DFT results

When Cr2 Mo1 S2 Se4 (space group P3m1) is calculated with HSE06 (remark: doubtful: a missing or small moment may come from starting with too little spin, or none), the calculated electronic band gap is 1.0 eV.
We ran GGA-PBEsol on Al1 Ga1 La2 O6 (space group P2$_{1}$/c) and found that its G$_{Hill}$ is 83.77 GPa, its Hill Young's modulus E$_{H}$ is 217.9 GPa, its max. Γ phonon freq. (computed cell) is 727.3 cm^-1, its E$_{mix}$ (ref. LaGaO$_{3}$ and LaAlO$_{3}$, both Pnma) is 5.216 meV atom⁻¹, its Hill-averaged Poisson ratio is 0.300 and its longitudinal acoustic velocity (polycrystalline average) is 6.500 km s⁻¹.
When an Ag atom occupying a Pd lattice site (Ag$_{Pd}$) in La1 Pd1 (space group Pnma) (1 in 16) is calculated with PET-OMat-S (machine-learned potential), the substitutional energy is 1.1 eV.
We ran HISS on the (100) surface of UGeTe (space group I4/mmm) (4.1 Å film) and found that its magnetization M is 1.0 μB per atom.
When the (010) surface of cadmium germanium nitride (CdGeN$_{2}$) (space group Pna2$_{1}$) (6.9 Å film) is calculated with HSE06, the surface energy σ is 1.5 J m-2.
When Cd substituting for Cu in Mg2IrCuO6 (space group R3) (1 in 4) is calculated with HSE06 (remark: doubtful: the cell isn't fully relaxed), the substitutional energy is -1.5 eV.
We ran r²SCAN on Sb substituting for Te (next to 2 Cd and 2 Zn) in CdZn3Se2Te2 (space group Amm2) (1 in 8) and found that its a-axis lattice constant is 4.162 Å, its unit-cell edge length b is 8.578 Å, its lattice parameter c is 12.11 Å, its mean dopant-site bond length (CN = 4) is 2.666 Å and its ΔV$_{atom}$/V$_{atom}$ is -0.263 %.
When a neutral Cu-on-Nb antisite defect (Cu$_{Nb}$) (next to 1 Cu and 13 Nb) in Cu1 Nb3 (space group P4/nmm) (32-atom cell, Cu-rich) is calculated with HSE06 (remark: doubtful: it includes the strain energy of another functional's geometry), the formation energy E$_{f}$ is 0.9 eV.